HSE06 on r2SCAN+rVV10 geometries predicts that a vacuum-separated Hf₀.₅Zr₀.₅O₂ (101) slab containing 7 cation layers and constructed from the monoclinic structure (space group P21/c) (alternating Hf/Zr atomic layers, clean surfaces) (remark: not checked against measurements; the k-mesh can miss a band edge) has an electron affinity (EA) based on the bulk conduction band edge, averaged over the top and bottom surfaces of 1.58 eV.
r2SCAN+rVV10 predicts that a free-standing (101) film of 5 cation layers cut from tetragonal (P42/nmc) ZrO2 (indexed on a 3.6 × 3.6 × 5.2 Å cell, with 4 × (O replaced by NH) on each face per 45 Å² cell) (remark: not checked against measurements; sensitive to the arrangement of H; the k-mesh can miss a band edge) has an electron affinity (EA) based on the bulk conduction band edge, averaged over the top and bottom surfaces of 1.38 eV.
r2SCAN+rVV10 gives a free-standing (100) film of 6 cation layers cut from polar orthorhombic (Pca21) HfO2 (polar axis c, with 1 × (O added as a peroxide) on each face per 25 Å² cell) (remark: not checked against measurements; the k-mesh can miss a band edge) an electron affinity (EA) based on the bulk conduction band edge, averaged over the top and bottom surfaces of 2.83 eV.
r2SCAN+rVV10 gives a (100)-oriented freestanding β-Ga₂O₃ (C2/m) film 4 cation layers thick (indexed with a = 12.2 Å, b = 3.0 Å, c = 5.8 Å, no adsorbates) (remark: not checked against measurements; the k-mesh can miss a band edge) an electron affinity (EA) based on the bulk conduction band edge, averaged over the top and bottom surfaces of 4.41 eV.
one-shot HSE06 on r2SCAN+rVV10 orbitals and geometries gives a free-standing (001) film of 10 cation layers cut from rutile (P42/mnm) TiO2 (2×2 cell, with 2 × (O replaced by 2 F) on each face per 84 Å² cell) (remark: not checked against measurements; one-shot gaps come out too wide in this compound; the k-mesh can miss a band edge) an E_vac − E_CBM averaged over both faces of 4.32 eV and a calculated Eg (counting any surface states) of 4.19 eV.
one-shot HSE06 on r2SCAN+rVV10 orbitals and geometries predicts that a free-standing (100) film of 9 cation layers cut from rock salt (Fm-3m) AlN (bare) (remark: not checked against measurements; the k-mesh can miss a band edge) has an electron affinity (EA) based on the bulk conduction band edge, averaged over the top and bottom surfaces of -0.58 eV.
HSE06 on r2SCAN+rVV10 geometries gives an isolated GaN(11-20) slab of 5 cation planes built from the P6_3mc wurtzite phase (no adsorbates) (remark: not checked against measurements; the k-mesh can miss a band edge) an electron affinity (EA) based on the bulk conduction band edge, averaged over the top and bottom surfaces of 3.41 eV.
r2SCAN+rVV10 gives a free-standing (11-20) film of 6 cation layers cut from α (corundum, R-3c) Al2O3 (indexed on a 4.8 × 4.8 × 13.0 Å cell, with 1 × (O added as a peroxide) on each face per 36 Å² cell) (remark: not checked against measurements; the k-mesh can miss a band edge) an electron affinity (EA) based on the bulk conduction band edge, averaged over the top and bottom surfaces of 1.78 eV.